Calculated properties

With harmonic transition-state theory on rev-vdW-DF2, we obtain for the reaction Ta((CH3)3CN)(N(CH3)2)2* → Ta((CH3)3CN)(N(CH3)2)* + N(CH3)2* on Si-terminated TaSi2(10-12) (remark: this method missed its lab check on barriers; the barrier may be too low, as DFT didn't follow the whole path) a log10 of the forward rate constant in s⁻¹ (200 °C) of 12.3, a log10 of the forward rate constant in s⁻¹ (300 °C) of 12.3, a log10 of the forward rate constant in s⁻¹ (400 °C) of 12.4 and a log10 of the backward rate constant in s⁻¹ (300 °C, per site at unit coverages) of 6.2.
With harmonic transition-state theory on RPBE//rev-vdW-DF2, we obtain for the reaction H2* → 2 H* on Si-terminated HfSi(210) (axes b < c < a) a log10 of the forward rate constant in s⁻¹ (200 °C) of 6.7, a log10 of the forward rate constant in s⁻¹ (300 °C) of 7.7, a log10 of the forward rate constant in s⁻¹ (400 °C) of 8.4, a log10 of the backward rate constant in s⁻¹ (300 °C, per site at unit coverages) of 8.2 and a log10 of the reaction probability per collision from the gas (300 °C) of -5.6.
Calculations on CH$_3$CH$_2$CH$_2$* dissociation to CH$_3$CH$_2$CH* + H* at the (0001) surface of cobalt with harmonic transition-state theory on RPBE//rev-vdW-DF2 yield a log10 of the forward rate constant in s⁻¹ (200 °C) of 9.4, a log10 of the forward rate constant in s⁻¹ (300 °C) of 10.1, a log10 of the forward rate constant in s⁻¹ (400 °C) of 10.6 and a log10 of the backward rate constant in s⁻¹ (300 °C, per site at unit coverages) of 7.4.
Calculations on the HF* + O* -> OH* + F* step on the Rh(111) slab with harmonic transition-state theory on r²SCAN+rVV10//rev-vdW-DF2 (remark: the same calculation in rev-vdW-DF2 missed its lab check on barriers; a lower minimum lies just before the saddle; the slab's lower magnetic state isn't used) yield a log10 of the forward rate constant in s⁻¹ (200 °C, per site at unit coverages) of 12.3, a log10 of the forward rate constant in s⁻¹ (300 °C, per site at unit coverages) of 12.0 and a log10 of the forward rate constant in s⁻¹ (400 °C, per site at unit coverages) of 11.8.
With harmonic transition-state theory on r²SCAN+rVV10//rev-vdW-DF2, we obtain for the dissociation of adsorbed HCO into adsorbed CO and H on the Al/Co-terminated CoAl(110) surface (remark: the same calculation in rev-vdW-DF2 missed its lab check on barriers; the saddle is mainly another motion than the bond's breaking; the slab's lower magnetic state isn't used) a log10 of the forward rate constant in s⁻¹ (200 °C) of 5.6, a log10 of the forward rate constant in s⁻¹ (300 °C) of 6.9, a log10 of the forward rate constant in s⁻¹ (400 °C) of 7.9 and a log10 of the backward rate constant in s⁻¹ (300 °C, per site at unit coverages) of -5.5.
Calculations on CH$_3$NHC* dissociation to CH$_2$NHC* + H* at the (10-11) surface of ruthenium with harmonic transition-state theory on rev-vdW-DF2 (remark: this method missed its lab check on barriers) yield a log10 of the forward rate constant in s⁻¹ (200 °C) of 5.9, a log10 of the forward rate constant in s⁻¹ (300 °C) of 7.1, a log10 of the forward rate constant in s⁻¹ (400 °C) of 7.9 and a log10 of the backward rate constant in s⁻¹ (300 °C, per site at unit coverages) of 6.4.
With harmonic transition-state theory on r²SCAN+rVV10//rev-vdW-DF2, we obtain for cleavage of iodine from surface-bound SiH$_2$I$_2$, with SiH$_2$I and I both staying adsorbed, on NiSi$_2$(111) terminated by silicon (remark: the same calculation in rev-vdW-DF2 missed its lab check on barriers) a log10 of the forward rate constant in s⁻¹ (200 °C) of 9.5, a log10 of the forward rate constant in s⁻¹ (300 °C) of 10.0, a log10 of the forward rate constant in s⁻¹ (400 °C) of 10.4, a log10 of the backward rate constant in s⁻¹ (300 °C, per site at unit coverages) of -0.9 and a log10 of the reaction probability per collision from the gas (300 °C) of -2.4.
With harmonic transition-state theory on rev-vdW-DF2, we obtain for CNH* -> NH* + C* at the Si-terminated tetragonal WSi$_2$ (112) surface (remark: this method missed its lab check on barriers; the surface itself rearranges; the barrier may be too low, as DFT didn't follow the whole path) a log10 of the forward rate constant in s⁻¹ (200 °C) of 3.8, a log10 of the forward rate constant in s⁻¹ (300 °C) of 5.5, a log10 of the forward rate constant in s⁻¹ (400 °C) of 6.7 and a log10 of the backward rate constant in s⁻¹ (300 °C, per site at unit coverages) of 2.3.
Calculations on the reaction Al(CH3)3* → Al(CH3)2* + CH3* on Al-terminated θ-CuAl2(001) precovered with 21.9 Cu per nm² (1.46 nm² cell) with harmonic transition-state theory on r²SCAN+rVV10//rev-vdW-DF2 (remark: the same calculation in rev-vdW-DF2 missed its lab check on clean surfaces' barriers; the surface itself rearranges; the layer rearranges into a lower form than its reference; an adsorbed state may be short-lived; the layer has a lower arrangement that the search missed; the barrier may be too high, as the path starts above the reactants' lowest state; counts from the reactant's rearranged layer; the top may be too high, as its layer is in a higher form than the reactant's; the layer is metastable) yield a log10 of the forward rate constant in s⁻¹ (200 °C) of 8.5, a log10 of the forward rate constant in s⁻¹ (300 °C) of 9.3 and a log10 of the forward rate constant in s⁻¹ (400 °C) of 9.8.
Calculations on Mo(CH$_2$CHCHCH$_2$)$_2$* dissociation to Mo(CH$_2$CHCHCH$_2$)(CH$_2$CHCHCH)* + H* at the (110) surface of molybdenum with harmonic transition-state theory on rev-vdW-DF2 (remark: this method missed its lab check on barriers; the barrier may be far too high, as the path may not begin at the reactant's lowest pose) yield a log10 of the forward rate constant in s⁻¹ (200 °C) of 4.0, a log10 of the forward rate constant in s⁻¹ (300 °C) of 5.6, a log10 of the forward rate constant in s⁻¹ (400 °C) of 6.8 and a log10 of the backward rate constant in s⁻¹ (300 °C, per site at unit coverages) of 1.3.
With harmonic transition-state theory on r²SCAN+rVV10//rev-vdW-DF2, we obtain for the dissociation of adsorbed CH$_3$CH into adsorbed CH$_3$ and CH on Si-terminated hexagonal MoSi$_2$(10-11) (remark: the same calculation in rev-vdW-DF2 missed its lab check on barriers) a log10 of the forward rate constant in s⁻¹ (200 °C) of -6.6, a log10 of the forward rate constant in s⁻¹ (300 °C) of -3.1, a log10 of the forward rate constant in s⁻¹ (400 °C) of -0.7 and a log10 of the backward rate constant in s⁻¹ (300 °C, per site at unit coverages) of -5.5.
Calculations on the reaction Ti(CH3)Cl3* + H* → TiCl3* + CH4* on Si-terminated C49-TiSi2(021) (axes a < c < b) with harmonic transition-state theory on r²SCAN+rVV10//rev-vdW-DF2 (remark: the same calculation in rev-vdW-DF2 missed its lab check on barriers; a lower minimum lies just before the saddle; DFT didn't follow the whole path) yield a log10 of the forward rate constant in s⁻¹ (200 °C, per site at unit coverages) of 8.1, a log10 of the forward rate constant in s⁻¹ (300 °C, per site at unit coverages) of 8.6 and a log10 of the forward rate constant in s⁻¹ (400 °C, per site at unit coverages) of 9.0.
Calculations on CH$_2$CH* + O* → C$_2$H$_2$* + OH* on Cu(111) with harmonic transition-state theory on optB88-vdW//rev-vdW-DF2 (remark: the same calculation in rev-vdW-DF2 missed its lab check on barriers) yield a log10 of the forward rate constant in s⁻¹ (200 °C, per site at unit coverages) of 4.4, a log10 of the forward rate constant in s⁻¹ (300 °C, per site at unit coverages) of 5.9, a log10 of the forward rate constant in s⁻¹ (400 °C, per site at unit coverages) of 6.9 and a log10 of the backward rate constant in s⁻¹ (300 °C, per site at unit coverages) of 1.9.
With harmonic transition-state theory on r²SCAN+rVV10//rev-vdW-DF2, we obtain for CH$_3$C(O)O* dissociation to CH$_2$C(O)O* + H* on O/Ir(111) with 9.7 O atoms/nm² (simulation cell of 1.03 nm² in the surface plane) (remark: the same calculation in rev-vdW-DF2 missed its lab check on clean surfaces' barriers; the layer rearranges into a higher form than its reference, and a lower one may exist; the barrier may be too high, as the path starts above the reactants' lowest state; the search may have missed a lower arrangement of the layer) a log10 of the forward rate constant in s⁻¹ (200 °C) of -8.6, a log10 of the forward rate constant in s⁻¹ (300 °C) of -5.1, a log10 of the forward rate constant in s⁻¹ (400 °C) of -2.6 and a log10 of the backward rate constant in s⁻¹ (300 °C, per site at unit coverages) of 5.1.
With harmonic transition-state theory on r²SCAN+rVV10//rev-vdW-DF2, we obtain for Ni(CO)$_4$* + O* → Ni(CO)$_3$* + CO$_2$* on Ni(111) (remark: the same calculation in rev-vdW-DF2 missed its lab check on barriers; the barrier may be far too high, as the path may not begin at the reactant's lowest pose; only an estimate, as no saddle converged; a reactant or product has no intact minimum) a log10 of the forward rate constant in s⁻¹ (200 °C, per site at unit coverages) of 1.6, a log10 of the forward rate constant in s⁻¹ (300 °C, per site at unit coverages) of 3.6 and a log10 of the forward rate constant in s⁻¹ (400 °C, per site at unit coverages) of 4.9.
Calculations on Al(CH$_3$)$_3$F* → Al(CH$_3$)$_2$F* + CH$_3$* on Al-terminated Al$_3$Ti(110) with harmonic transition-state theory on rev-vdW-DF2 (remark: this method missed its lab check on barriers) yield a log10 of the forward rate constant in s⁻¹ (200 °C) of 9.9, a log10 of the forward rate constant in s⁻¹ (300 °C) of 10.3, a log10 of the forward rate constant in s⁻¹ (400 °C) of 10.7 and a log10 of the backward rate constant in s⁻¹ (300 °C, per site at unit coverages) of 6.5.